Computed values

1. O vacancy with added NH near the interface of amorphous Al2O3 on amorphous InGaZnO4, 6.4 Å from interface 1 on the amorphous InGaZnO4 side: HSE06 (remark: one site in one model; this method missed its lab check) isotropic N-14 hyperfine coupling of the atom with the most spin (charge state +1) 29.1 MHz
2. O-deficient site (V_O) with added N close to the a-SiO2/a-InGaZnO4 interface, 6.4 Å from interface 1 on the amorphous InGaZnO4 side: HSE06 (remark: one site in one model; this method missed its lab check) isotropic N-14 hyperfine coupling of the atom with the most spin (charge state +2) 35.9 MHz